| compound | case | functional | minimum Y–N interatomic distance in charge state 0 [Å] | Y dopant offset from the lattice site at q = 0 [Å] |
|---|---|---|---|---|
| InN | Y_{In} | HSE | 2.22 | 0.03 |